First-principles data

transition-state theory on HSE06-D3(BJ)//r2SCAN+rVV10 predicts that the etch step (*N)2SiF2 + NH3(g) → (*N)SiF2(NH2) + *NH (NH3 breaking the Si-N back bond; once the site has reacted with 1 HF; the site also has a dative bond to *NH2) on beta-Si3N4 (0001) surface bearing 6.0 NH2 and 6.0 NH per nm² (in-plane supercell area: 1.50 nm2) (remark: r2SCAN+rVV10 missed its lab check on barriers) has a log10 of the reaction rate per free site (s⁻¹) from the gas at 1 Torr and 25 °C of -17.2, a log10 of the reaction rate per free site (s⁻¹) from the gas at 1 Torr and 250 °C of -9.2, a log10 of the reaction rate per free site (s⁻¹) from the gas at 1 Torr and 600 °C of -4.8, a base-10 logarithm of the forward rate constant in s⁻¹ at 25 °C, with the adsorbed state as the initial state of -13.6, a base-10 logarithm of the forward rate constant in s⁻¹ at 250 °C, with the adsorbed state as the initial state of -3.0 and a base-10 logarithm of the forward rate constant in s⁻¹ at 600 °C, with the adsorbed state as the initial state of 2.6.
harmonic transition-state theory on r2SCAN+rVV10//rev-vdW-DF2 predicts that the reaction Rh(C2H4)2(Cp)* → Rh(C2H4)(Cp)* + C2H4* on Rh(111) (remark: the same calculation in rev-vdW-DF2 missed its lab check on barriers; a lower path, on which other bonds change too, may exist; the slab's lower magnetic state isn't used) has a log10 of the forward rate coefficient in s⁻¹ at 200 °C of -3.0, a log10 of the forward rate coefficient in s⁻¹ at 300 °C of -0.2, a log10 of the forward rate coefficient in s⁻¹ at 400 °C of 1.8, a log10 k_b (s⁻¹ per site, unit coverages) at 300 °C of -16.8 and a reactive sticking coefficient at 300 °C (log10) of -2.2.
HSE06 on r2SCAN geometries gives an O atom (neighbours Ga at 1.82 Å (which has 3 O), Ga at 1.83 Å (4 O), In at 2.17 Å (6 O); 2.75 Å from the defect) at an O vacancy (charge +1; the missing O was bonded to 1 Ga and 3 Zn; nearest metals Ga at 1.6 Å, Zn at 2.0 Å, Zn at 2.7 Å, Zn at 2.8 Å and Ga at 3.6 Å) in glassy InGaZnO4 (remark: a learned potential made the glass; this form is never the stable one in HSE06) a s-like net spin within the atom's PAW radius of 0.004 electrons and an α minus β p-electron population in the atom's PAW sphere of 0.053 electrons.
rev-vdW-DF2 with HSE06 band edges gives a molybdenum interstitial defect in cubic cerium(IV) oxide (μ_i = μ_i(pure element) for every species) (remark: a lower state may be missing; not checked against measurements) a formation energy with the Fermi level at midgap of -0.74 eV and an energetically most favorable charge state, Fermi level halfway between VBM and CBM of 2 e.